DFT results

According to SG4, the (010) surface of monoclinic BaTa2O6 (C2/m) (7.8 Å slab) has an IP of 5.99 eV.
According to HSE06, the (10-10) surface of trigonal MnIr3Al2 (P-3m1) (3.7 Å slab) has a calculated electronic band gap of 0.00 eV.
At the OFR2 level, the Pd_In (q = 0) defect in trigonal Mg3Pd4In2 (P-3m1) (calculated in a cell of 36 atoms) shows a density of states N(E) averaged over approximately E_F ± 0.4 eV of 0.370 states/eV per atom.
At the HSE06 level, Cu substituting for Pd in MoPd2 (I4/mmm) (1 in 18) shows a substitution energy of 0.50 eV.
At the PBEsol level, the V_O (q = 0) defect (site 2 of 2) in tetragonal BaSrW2O8 (I-4m2) (36-atom simulation cell, with respect to the elemental phases) shows a ΔE_f of 5.19 eV.
At the HSE06 level, the Co_Rh defect in tetragonal ScRh2NiB (P4/mmm) (1 out of 12) shows a density of states N(E) averaged over approximately E_F ± 0.4 eV of 0.063 states/eV per atom.
At the HISS level, the C_i (q = 0) defect in cubic Cu7BiO12 (Im-3) (calculated in a cell of 40 atoms) shows a density of states N(E) averaged over approximately E_F ± 0.4 eV of 0.170 states/eV per atom.
At the PBEsol level, tetragonal Y4CNO2 (I4/mmm) shows a density of states N(E) averaged over approximately E_F ± 0.4 eV of 0.204 states/eV per atom.